First-principles data

Crystal; Space group; Functional; Elastic constant C44 [GPa]; Poisson's ratio (Hill average); Longitudinal speed of sound in a polycrystal [km/s]; Transverse speed of sound in a polycrystal [km/s]; Elastic Debye temperature [K]
Pt₂Ta₃; I4/mmm; MACE-MPA-0 (machine-learned potential); 97.84; 0.320; 4.087; 2.103; 273.0